Simulation summary

We ran DFT-r2SCAN on IrNiSc [Imma] and found that its Ir-site Vzz is -26.4 ×10²¹ V/m², its EFG asymmetry parameter η at the Ir site is 0.26, its magnitude of the Ir quadrupole coupling constant is 521 MHz and its highest zero-field quadrupole resonance frequency of the Ir nuclei is 263 MHz. When PtMnHf₂ [P4/mmm] is calculated with DFT-r2SCAN, the Pt-site Vzz is -20.1 ×10²¹ V/m² and the EFG asymmetry parameter η at the Pt site is 0.00. We ran DFT-r2SCAN on Sn₄Pt₃RhSr₂ [P-4m2] and found that its Rh-site Vzz is 0.96 ×10²¹ V/m². When GaAuBa₃ [C2/m] is calculated with DFT-r2SCAN, the Au-site Vzz is -12.6 ×10²¹ V/m², the EFG asymmetry parameter η at the Au site is 0.88, the magnitude of the Au quadrupole coupling constant is 167 MHz, the highest zero-field quadrupole resonance frequency of the Au nuclei is 93.6 MHz, the Ga-site Vzz is -4.60 ×10²¹ V/m² and the EFG asymmetry parameter η at the Ga site is 0.22. When PtYBa [P4/nmm] is calculated with DFT-r2SCAN, the Pt-site Vzz is 3.58 ×10²¹ V/m² and the EFG asymmetry parameter η at the Pt site is 0.00. We ran r2SCAN+rVV10 on Tl2AgHgCl6 [C2/m] and found that its Ag-site Vzz is -2.36 ×10²¹ V/m², its EFG asymmetry parameter η at the Ag site is 0.27, its Hg-site Vzz is -43.5 ×10²¹ V/m² and its EFG asymmetry parameter η at the Hg site is 0.20. When IrHg₂F₈ [C2/m] is calculated with DFT-r2SCAN, the Hg-site Vzz is 15.8 ×10²¹ V/m², the EFG asymmetry parameter η at the Hg site is 0.58, the magnitude of the Hg quadrupole coupling constant is 148 MHz, the highest zero-field quadrupole resonance frequency of the Hg nuclei is 77.8 MHz, the Ir-site Vzz is -41.6 ×10²¹ V/m² and the EFG asymmetry parameter η at the Ir site is 0.49. We ran r2SCAN+rVV10 on HgKRbBr₄ [P2₁/m] and found that its Hg-site Vzz is 7.41 ×10²¹ V/m², its EFG asymmetry parameter η at the Hg site is 0.15, its magnitude of the Hg quadrupole coupling constant is 69.4 MHz and its highest zero-field quadrupole resonance frequency of the Hg nuclei is 34.8 MHz. When GaPtSc [Pnma] is calculated with DFT-r2SCAN, the Pt-site Vzz is 34.2 ×10²¹ V/m² and the EFG asymmetry parameter η at the Pt site is 0.23. We ran DFT-r2SCAN on KHgAsO4 [I-4] and found that its Hg-site Vzz is 16.1 ×10²¹ V/m² and its EFG asymmetry parameter η at the Hg site is 0.00. We ran DFT-r2SCAN on HgMgPbF₆ [P-31c] and found that its Pb-site Vzz is 0.74 ×10²¹ V/m². When OsHo₂Ge₂ [C2/m] is calculated with DFT-r2SCAN, the Os-site Vzz is 14.3 ×10²¹ V/m², the EFG asymmetry parameter η at the Os site is 0.63, the magnitude of the Os quadrupole coupling constant is 297 MHz and the highest zero-field quadrupole resonance frequency of the Os nuclei is 158 MHz.